First-principles data

formula  symmetry  case  method  vacuum work function [eV]
PmCu  Cmcm  (150) face  DFT-r2SCAN  2.94
Fe2CoB2  P4/mbm  (201) face  DFT-r2SCAN  5.09
FeSiB  Cmcm  (150) face  DFT-r2SCAN  4.72
β-Nb2N  -  (10-10) face  DFT-r2SCAN  3.25
V3Cr2Ga  P-3m1  (11-20) face, NSP calculation  DFT-PBEsol  4.82
Hf5CuSn3  P63/mcm  (11-20) face  DFT-PBEsol  4.30
Fe5Ir7  Cmmm  (041) face  DFT-r2SCAN  4.84
LaRhPdGe2  P4/nmm  (111) face  DFT-r2SCAN  3.57
V5Pt  C2/m  (11-1) face  DFT-r2SCAN  3.94
Mg5In3  Fmmm  (001) face  DFT-r2SCAN  3.69
Cr2TiS4  C2/m  (100) face  DFT-r2SCAN  5.42
Fe6Ge5  C2/m  (20-1) face  DFT-r2SCAN  4.34
Zr4CN3  R-3m  (01-15) surface  DFT-r2SCAN  2.98
MnFeGa  P63/mmc  (10-12) face  DFT-r2SCAN  4.29
Rb6Au2Se  Immm  (114) face  r2SCAN+rVV10  1.93
La3Pd2Ge2  Immm  (001) surface  DFT-r2SCAN  2.52